Simulation summary

LDA predicts that ordered ZrGe$_{0.5}$Si$_{0.5}$O$_{4}$ [P-4m2] (+3% biaxial strain in the (100) plane, other dimensions held) has an energy relative to the unstrained cell of 28.92 meV/atom and a mean in-plane stress, positive in tension of 6.040 GPa.
GGA-PBEsol gives In$_{7}$N$_{2}$P$_{3}$As$_{2}$ [Cm] (-1.5% biaxial strain in the (010) plane) an energy relative to the unstrained cell of 4.574 meV/atom and a mean in-plane stress, positive in tension of -2.104 GPa.
rigid-ion Morse (force field) predicts that rutile SnO$_{2}$ (+1.5% shear strain between [100] and [001]) has an energy relative to the unstrained cell of 1.054 meV/atom and a shear stress of 1.881 GPa.
PET-OMat-S+D3(BJ) (machine-learned potential) gives γ-P$_{3}$N$_{5}$ (-2.4% biaxial strain in the (001) plane) an energy relative to the unstrained cell of 19.55 meV/atom and a mean in-plane stress, positive in tension of -14.78 GPa.
PET-OMAD-S (machine-learned potential) gives four-layer hexagonal BaRuO$_{3}$ (-1.5% biaxial strain in the (0001) plane) an energy relative to the unstrained cell of 4.458 meV/atom and a mean in-plane stress, positive in tension of -3.669 GPa.
PET-MAD-S 1.6 (machine-learned potential) gives Ga$_{4}$Al$_{2}$P$_{5}$As [Cm] (-2% biaxial strain in the (001) plane) an energy relative to the unstrained cell of 8.358 meV/atom and a mean in-plane stress, positive in tension of -3.263 GPa.
PET-OMat-S+D3(BJ) (machine-learned potential) predicts that ordered In$_{0.5}$Al$_{0.5}$SnO$_{3}$ [R3] (+1% biaxial strain in the (0001) plane, other dimensions held) has an energy relative to the unstrained cell of 2.839 meV/atom and a mean in-plane stress, positive in tension of 3.588 GPa.
PET-OMat-S (machine-learned potential) predicts that Nb$_{2}$WRuO$_{8}$ [Cmm2] (+2% biaxial strain in the (001) plane) has an energy relative to the unstrained cell of 9.148 meV/atom and a mean in-plane stress, positive in tension of 6.199 GPa.
r2SCAN+D3(BJ) predicts that rhombohedral In$_{2}$O$_{3}$ (+3% shear strain between [1-100] and [0001]) has an energy relative to the unstrained cell of 2.376 meV/atom and a shear stress of 1.994 GPa.
LDA predicts that FeTi2S4 [C2/m] (+2% biaxial strain in the (001) plane) has an energy relative to the unstrained cell of 9.769 meV/atom and a mean in-plane stress, positive in tension of 5.305 GPa.
SevenNet-0 (machine-learned potential) predicts that alpha-quartz GeO$_{2}$ [P3$_{2}$21] (+1.5% uniaxial strain along [1-100], other dimensions held) has an energy relative to the unstrained cell of 0.553 meV/atom and a uniaxial stress, positive in tension of 0.818 GPa.
PET-MAD-S 1.6 (machine-learned potential) predicts that ordered CdS$_{0.6}$Se$_{0.4}$ [R3m] (+1.5% uniaxial strain along [0001], other dimensions held) has an energy relative to the unstrained cell of 1.604 meV/atom and a uniaxial stress, positive in tension of 1.276 GPa.